First-principles data

## GdGaGe2O7 [P2_1/c, no. 14], 300 K
r2SCAN results
lattice thermal conductivity (a): 3.9 W/(m K)
lattice thermal conductivity (b): 5.3 W/(m K)
lattice thermal conductivity (c): 3.9 W/(m K)

## chalcopyrite CdSnAs2, 600 K
r2SCAN+rVV10 results
lattice thermal conductivity: 3.4 W/(m K)
isotopically pure lattice thermal conductivity: 3.4 W/(m K)
lattice thermal conductivity in 100 nm grains: 1.8 W/(m K)
lattice thermal diffusivity: 2.3 mm²/s
isochoric heat capacity: 1.46 MJ/(m³ K)
heat capacity weighted anharmonic linewidth percent of frequency: 3.1

## ZnIn2GeN4 [I-42m], at 300 K
r2SCAN results
lattice thermal conductivity: 39 W/(m K)
isotopically pure lattice thermal conductivity: 40 W/(m K)
lattice thermal conductivity in 100 nm grains: 14 W/(m K)
lattice thermal diffusivity: 17 mm²/s
isochoric heat capacity: 2.32 MJ/(m³ K)
heat capacity weighted anharmonic linewidth percent of frequency: 0.76

## Ba2TeF2 [I4/mmm, no. 139], 300 K
r2SCAN+rVV10 results
lattice thermal conductivity (a): 4.8 W/(m K)
lattice thermal conductivity (b): 4.8 W/(m K)
lattice thermal conductivity (c): 2.7 W/(m K)

## KNaMg2Si4O10F2 [C2/m, no. 12], 600 K
r2SCAN results
lattice thermal conductivity: 4.2 W/(m K)
isotopically pure lattice thermal conductivity: 4.2 W/(m K)
lattice thermal conductivity in 100 nm grains: 4.0 W/(m K)
lattice thermal diffusivity: 1.4 mm²/s
isochoric heat capacity: 3.01 MJ/(m³ K)
heat capacity weighted anharmonic linewidth percent of frequency: 4.0

## SrCaF4 [P4/mmm, no. 123], 600 K
r2SCAN results
lattice thermal conductivity (a): 3.1 W/(m K)
lattice thermal conductivity (b): 3.1 W/(m K)
lattice thermal conductivity (c): 2.4 W/(m K)

## Ba6IrP2Br3 [C2/m], at 300 K
r2SCAN+rVV10 results
lattice thermal conductivity (a): 1.7 W/(m K)
lattice thermal conductivity (b): 1.5 W/(m K)
lattice thermal conductivity (c): 1.1 W/(m K)

## ZnBeS2 [Pmn2_1, no. 31], 600 K
r2SCAN results
lattice thermal conductivity: 8.6 W/(m K)
isotopically pure lattice thermal conductivity: 8.8 W/(m K)
lattice thermal conductivity in 100 nm grains: 4.6 W/(m K)
lattice thermal diffusivity: 3.7 mm²/s
isochoric heat capacity: 2.33 MJ/(m³ K)
heat capacity weighted anharmonic linewidth percent of frequency: 1.8

## Cu3VSe2S2 [Cmm2, no. 35], 300 K
r2SCAN results
lattice thermal conductivity (a): 8.7 W/(m K)
lattice thermal conductivity (b): 8.4 W/(m K)
lattice thermal conductivity (c): 8.2 W/(m K)

## SiSeS [Cmmm], at 600 K
r2SCAN+rVV10 results
lattice thermal conductivity: 3.3 W/(m K)
isotopically pure lattice thermal conductivity: 3.4 W/(m K)
lattice thermal conductivity in 100 nm grains: 3.0 W/(m K)
lattice thermal diffusivity: 2.1 mm²/s
isochoric heat capacity: 1.60 MJ/(m³ K)
heat capacity weighted anharmonic linewidth percent of frequency: 2.9

## BiAlTeO6 [P-31c, no. 163], 300 K
r2SCAN results
lattice thermal conductivity (a): 7.2 W/(m K)
lattice thermal conductivity (b): 7.2 W/(m K)
lattice thermal conductivity (c): 5.0 W/(m K)

## NaBeSb [P63/mmc], at 600 K
r2SCAN results
lattice thermal conductivity: 2.8 W/(m K)
isotopically pure lattice thermal conductivity: 2.8 W/(m K)
lattice thermal conductivity in 100 nm grains: 2.3 W/(m K)
lattice thermal diffusivity: 1.6 mm²/s
isochoric heat capacity: 1.73 MJ/(m³ K)
heat capacity weighted anharmonic linewidth percent of frequency: 5.8